First-principles data

With SCAN, we obtain for MgPb2SnS4 (P2/m) (-1.2% axial strain in the [100] direction) a cell volume per atom of 23.5 Å³ per atom.

Calculations on BeCdGeS4 (I-4) with r²SCAN yield a largest normal-mode wavenumber at the simulation cell's Brillouin-zone center of 537.9 cm-1.

Calculations on Al3BN2Sb2 (Cm) with r²SCAN yield a crystal density of 4.720 g/cm³, a mean NN distance of 1.930 angstrom, a length of lattice vector a of 13.20 angstrom, a cell length b of 3.403 angstrom, a c lattice constant of 6.324 angstrom and a conventional unit cell angle β of 115.8 degrees.

With PET-MAD-S 1.6 (machine-learned potential), we obtain for AgHg2InSe4 (I-42m) (remark: without LO-TO splitting) an ω_max(Γ) of 197 cm-1.

With HSE06, we obtain for Zr2MnB4 (Immm) a calculated band gap of 0.00 eV.

With SevenNet-0 (machine-learned potential), we obtain for LaNiAs (I41md) a G_H of 29.68 GPa, a Young's modulus E in the Hill approximation of 80.86 GPa, an elastic stiffness constant C11 of 133.3 GPa, an elastic stiffness constant C12 of 68.27 GPa, an elastic stiffness constant C13 of 83.49 GPa and an elastic stiffness constant C33 of 150.4 GPa.

With GGA-PBEsol, we obtain for zinc sulfide (P3m1) (+3.6% shear deformation between [0001] and [1-100]) a static relative permittivity of 8.9. When unstrained ZnS (phase not stated) is measured, the static permittivity is 8.7.

With HISS, we obtain for ZnSiAs2 (Pna21) a calculated band gap of 1.98 eV. Measurements on ZnSiAs2 (chalcopyrite, I-42d) find a band gap of 1.7 eV (298 K).

With BEEF-vdW, we obtain for GaAl2BAs4 (Pmm2) (same cell size and shape as GaAl2BP4) a calculated band gap of 0.72 eV.

With SG4, we obtain for NbTe2Cl2 (C2/m) (remark: doubtful: it includes the strain energy of another functional's geometry) a heat of formation of -0.72 eV/atom.

With SevenNet-0 (machine-learned potential), we obtain for Li2TlRhO4 (P2/m) a cell volume per atom of 11.0 Å³ per atom.

With GGA-PBEsol, we obtain for Ba4PtP (P2/m) a bulk modulus B of 14 GPa.

With mBEEF, we obtain for KHg2AlS4 (I222) (pressure: 0.5 GPa) a cell volume per atom of 26.9 Å³ per atom.

With r²SCAN, we obtain for Pb3SnS4 (C2/m) ((001)-plane biaxial strain: +1.5%, cell clamped out of plane) a lowest q = 0 optical phonon frequency ν_opt (minus sign if imaginary) of -74.54 cm-1.

Calculations on calcium nitride fluoride (I41/amd) with MS0 yield a heat of formation of -2.07 eV/atom.

With GGA-PBEsol, we obtain for Mn3Ga (Fm-3m) (remark: not the ground state) a net spin moment of 0.73 μB per atom. In the lab, Mn3Ga (cubic D0_3, Fm-3m) shows a saturation moment per atom of 0.133 μB (film, 300 K, on V-buffered MgO, possible atomic disorder).

Calculations on indium antimonate (I41/amd) with GGA-PBEsol yield a lowest q = 0 optical phonon frequency ν_opt (minus sign if imaginary) of -33.38 cm-1.

With r²SCAN, we obtain for NiAuSn (I4/mmm) a cell volume per atom of 17.3 Å³ per atom.

With r²SCAN, we obtain for Li3BrICl (Cc) a crystal density of 2.825 g/cm³, a mean NN distance of 2.470 angstrom, a length of lattice vector a of 7.261 angstrom, a cell length b of 12.51 angstrom, a c lattice constant of 7.225 angstrom and a conventional unit cell angle β of 109.6 degrees.

Calculations on C11b Ti2Pd with LDA yield a near-Fermi-level density of states (DOS, window half-width ≈ 0.2 eV) of 0.615 states/eV per atom, an average Fermi velocity of 4.244 10⁵ m/s, a Drude ħω_p (rms average over x, y and z) of 4.622 eV, a free-carrier plasma energy in the ab plane of 4.840 eV, an unscreened plasma frequency along c of 4.149 eV and a ρ_0λ averaged over transport directions of 11.00 10⁻¹⁶ Ω m².

With r²SCAN+D3(BJ), we obtain for Ga5Al3TeSe7 (P3m1) (under biaxial strain of -2.25% in the (0001) plane) a lowest q = 0 optical phonon frequency ν_opt (minus sign if imaginary) of 12.01 cm-1.

Calculations on 21R-SiC (R3m) (+3.6% uniaxial strain along [1-100]) with r²SCAN yield a mean lateral strain ε_lat of -0.447 %.

With HSE06, we obtain for Gd3ScO (Pm-3m) (remark: not the ground state) a cell volume per atom of 24.7 Å³ per atom.

Calculations on In2Se5S (P1) (+2% axial strain in the [001] direction) with PET-OMAD-S+D3(BJ) (machine-learned potential) yield a cell volume per atom of 25.2 Å³ per atom.

Calculations on GeSiCSn (Cc) (at 2.5 GPa) with LDA yield a cell volume per atom of 17.0 Å³ per atom.

Calculations on Ag2Si (Immm) with PET-OMAD-S (machine-learned potential) yield a lowest q = 0 optical phonon frequency ν_opt (minus sign if imaginary) of 71.61 cm-1.

Calculations on β-vanadium pentoxide ((001)-plane biaxial strain: +2.4%, cell clamped out of plane) with SCAN+rVV10 (remark: doubtful: the cell isn't fully relaxed) yield an E_strain of 10.65 meV atom⁻¹ and a mean biaxial stress (tension positive) of 6.415 GPa.

With SCAN, we obtain for STe2 (Fmmm) (remark: doubtful: it includes the strain energy of another functional's geometry) a heat of formation of 0.16 eV/atom.

Calculations on InAl3N4 (Pm) (under biaxial strain of -1% in the (010) plane) with PET-OMAD-S (machine-learned potential) yield a cell volume per atom of 11.5 Å³ per atom.

Calculations on V6RhCo (Pm-3) with GGA-PBEsol yield a heat of formation of -0.27 eV/atom.

Calculations on Sc6AsPS4 (C2/m) with r²SCAN+rVV10 yield a cell volume per atom of 18.2 Å³ per atom.

With LDA, we obtain for Cu2SnTe3 (Cm) a calculated band gap of 0.00 eV.